Computed values

crystal, space group, case, observed, theory, result
BaLaCuS3, P21/m, -, -, DFT-r2SCAN, cell volume per atom 26 Å^3/atom
HfIrSn, F-43m, -, -, DFT-r2SCAN, net magnetization 0.0 μB/atom
InPS4, I-4, gap: HSE06, -, the Bethe-Salpeter equation (on r2SCAN's bands), Bethe-Salpeter binding energy E_b of the first singlet exciton 0.292 eV; energy of the first bright exciton relative to the lowest singlet exciton 43 meV; first bright exciton's total oscillator strength 1.16 per nm³; oscillator strength of the first bright exciton along its strongest polarization direction 3.5 per nm³; singlet–triplet energy gap ΔE_ST 107.7 meV
CaAgCd, Pnma, -, -, DFT-PBEsol, formation enthalpy -0.3 eV atom⁻¹
Li6BeO4, Cmcm, -, -, DFT-HSE06, calculated E_g^dir 7.07 eV
Y5As2O10N3, C2/m, -, -, r2SCAN+rVV10, net magnetization 0.0 μB/atom
TaLiSiO5, Cc, -, -, "r2SCAN, at 0 K, by one route", P_s 24.7 μC/cm2
AlMg2Si3, P4/mmm, -, -, DFT-r2SCAN, density ρ 2.69 g/cm^3; decomposition energy (negative if stable) 318 meV per atom; cohesive energy of the solid 3.29 eV atom⁻¹; DOS at E_F 0.37 per eV per atom
orthorhombic perovskite InLaO3, -, -, -, DFT-HSE06, calculated E_g^dir 4.31 eV
AgTh3AsO5, P4/nmm, -, -, DFT-r2SCAN, calculated band gap 0.7 eV
Hg2AuKH2, Immm, -, -, r2SCAN+rVV10, calculated E_g^dir 1.29 eV
RbN3, C2/m, -, -, DFT-HSE06, calculated E_g^dir 5.80 eV
Al2Cu2Se3S, C2, -, -, DFT-r2SCAN, static dielectric constant κ 9
SiCH2Br2, C222_1, -, -, DFT-HSE06, calculated E_g^dir 5.79 eV
ScC, Cmcm, -, ScC (hexagonal): density = 3.577 g/cm³ (X-ray), DFT-r2SCAN, density ρ 3.65 g/cm^3; decomposition energy (negative if stable) 348 meV per atom; cohesive energy of the solid 6.07 eV atom⁻¹; DOS at E_F 0.39 per eV per atom
BaPoO3, P21/m, -, -, r2SCAN+rVV10, density ρ 6.96 g/cm^3; decomposition energy (negative if stable) 50 meV per atom; cohesive energy of the solid 4.63 eV atom⁻¹
Sr2ClF3, P-3m1, -, -, PBE0, DFT-PBE0 energy gap E_g 8.30 eV
Ti7C4O4, P3m1, -, -, r2SCAN+rVV10, current spin polarization P (majority minus minority) 0.0 %; √⟨v_F²⟩ 3.85 10⁵ m/s; lowest Drude plasma frequency in any crystal direction 0.33 eV; ρ × λ 15.7 10⁻¹⁶ Ω m²; ρλ along the best axis 10.5 10⁻¹⁶ Ω m²; ħω_p (largest principal component) 4.42 eV
LiNaS, P4/nmm, "temperature: 300, bands: hse06, carriers: holes, doping: 19", -, phonons at Γ and the response to a field (r2SCAN), zero-frequency dielectric constant ε(0) given to AMSET 8.9; effective POP energy 37 meV
MgO, -, -, "density = 3.581 g/cm³, cohesive energy = 1013 kJ/mol (sum over several changes of state)", DFT-r2SCAN, density ρ 3.60 g/cm^3; decomposition energy (negative if stable) -1570 meV per atom; cohesive energy of the solid 5.25 eV atom⁻¹
La(CN2)F, Cmcm, -, -, DFT-r2SCAN, net magnetization 0.0 μB/atom
VCsBr3, P6_3/mmc, -, -, r2SCAN+U+rVV10, CBM effective mass 4.44 m0
UPd3O6, P-3m1, temperature: 300, -, "Boltzmann equation in PET-OMat, on a structure that the potential relaxed and DFT didn't", "off-diagonal fraction κ_OD/κ_L at 300 K (phonon Boltzmann transport, MLFF) 2 %; relative contribution of four-phonon processes to the scattering of heat-carrying modes at 300 K, from the Boltzmann transport equation with a machine-learned potential 4 %; phonon mean free path at which the normalized cumulative κ_L reaches 0.5 (BTE with an MLFF, T = 300 K) 55.4 nm"
RhAu3Cd4, P4/mmm, -, -, "a sum over the Fermi surface (r2SCAN on LDA's structure, without spin-orbit coupling)", (ρλ)_max (worst axis) 22.0 10⁻¹⁶ Ω m²; current spin polarization P (majority minus minority) 0.0 %
Tl2HgI4, I-42m, -, -, r2SCAN+rVV10, cell volume per atom 38 Å^3/atom
Li4TiO4, Cmcm, -, -, "r2SCAN, of the electrons alone", index of refraction (n) 1.759; optical birefringence 0.056
Mg3LiKO4, Cm, -, -, DFT-r2SCAN, density ρ 2.75 g/cm^3; decomposition energy (negative if stable) 48 meV per atom; cohesive energy of the solid 4.57 eV atom⁻¹
CaAl2Se4, R-3m, -, -, HSE06+D3, calculated band gap 1.8 eV
CrS2H, R3m, -, -, r2SCAN+rVV10, density ρ 3.02 g/cm^3; decomposition energy (negative if stable) 51 meV per atom; cohesive energy of the solid 3.75 eV atom⁻¹
Cs2Na3(CN2)2(N3), Fmm2, -, -, DFT-r2SCAN, cell volume per atom 16 Å^3/atom
CdFe8Zr3, R3m, -, -, "r2SCAN, from the Fermi surface", average plasma frequency 2.53 eV
Ir3Lu2Li7, P4/mmm, "wavelength: 633, thickness: 10", -, DFT-PBEsol, mean absorption cross section per unit volume of a small sphere in water at wavelengths from 400 to 700 nm 34.4 μm² per μm³; mean absorption cross section per unit volume of a small sphere in water at wavelengths from 700 to 1350 nm 5.3 μm² per μm³; avg. imaginary dielectric constant from band-to-band transitions (800–2500 nm) 31.6